First-principles data

crystal & symmetry & case & theory & remark & result \\
\hline
Co3Al3Si & R-3m & Ga at the Si position (GaSi), 1 in 4 & HSE06 hybrid DFT & doubtful & net spin magnetization integrated over the cell 6.229 μB \\
rock salt InTe & - & Ta at the In position (TaIn), 1 in 16 & HSE06 hybrid DFT & - & density of states within about 0.4 eV of the Fermi energy 0.370 states/eV per atom \\
VMn2Se3 & Pm & neutral interstitial Mn (Mn_i), 24-atom cell & r2SCAN+rVV10 & doubtful & net spin magnetization integrated over the cell 5 μB \\
AlB2-type ScB2 & P6/mmm & N at the B position (NB), 1 in 16 & r2SCAN meta-GGA & - & cell length a 3.110 Å; unit-cell edge length c 3.533 Å; mean distance between the dopant and its 3 nearest neighbours 1.831 Å; ΔV_atom/V_atom -1.896 % \\
WAl & Fd-3m & (111) slab, 10.8 Å film & DFT (PBEsol) & - & workfunction 4.61 eV \\
Ca2Pd3AuGa4 & P-4m2 & neutral Pd-on-Ga antisite (site 3 of 3), 30-atom cell, from the pure elements & SevenNet-0 (machine-learned potential) & - & defect formation energy 0.75 eV \\
Ge4Si7C & R3 & neutral Si monovacancy (VSi) (site 2 of 5), 24-atom cell, from the pure elements & DFT (PBEsol) & - & defect formation energy 1.78 eV \\
Ba2LaTaO6 & R-3 & Li at the Ta position (LiTa), 1 in 4 & WC & doubtful: it includes the strain energy of another functional's geometry & substitution energy 12.59 eV \\
RbSbO2 & C2/c & (001) slab, 4.7 Å film & BEEF-vdW & doubtful: it includes the strain energy of another functional's geometry & E_surf 0.23 J/m² \\
ErAuCu4 & F-43m & Y substituting for Er, 1 in 4 & DFT (PBEsol) & - & cell length a 7.007 Å; mean distance between the dopant and its 16 nearest neighbours 2.942 Å; ΔV_atom/V_atom 0.163 % \\
RuIr2Co2 & P-3m1 & (10-10) surface, 9.2 Å film & r2SCAN meta-GGA & - & workfunction 4.70 eV \\
CdZnS2 & - & (110) film, about 10 Å thick ({21-30} on the underlying hexagonal axes), with Se for the outermost S & r2SCAN meta-GGA & - & electron affinity χ 4.02 eV \\